Q: What does r2SCAN+rVV10 give for perovskite-type BaTiO3 in which calcium replaces 4 of the barium atoms and zirconium replaces 4 of the titanium atoms in 8 formula units (single quasirandom supercell with P1 symmetry at zero stress) (remark: not checked against measurements)?
A: The average Ba bond length is 2.812 angstrom, the minimum Ba bond distance d_min is 2.615 angstrom, the effective coordination number (ECN) of barium is 10.4, the max. Ba displacement from ideal site is 0.18 angstrom, the average Ca bond length is 2.526 angstrom and the minimum Ca bond distance d_min is 2.344 angstrom.

Task: estimate the r2SCAN+rVV10 result for Ba+W co-substituted ZrO2 with the tetragonal P42/nmc structure (cation-site fractions: 6.25% Ba, 6.25% W) (cell and ions relaxed to zero stress, single Zr28Ba2W2O64 SQS cell) (remark: the tetragonal cell is distorted, and is tetragonal only on average).
Answer: average bond length of Ba 2.559 angstrom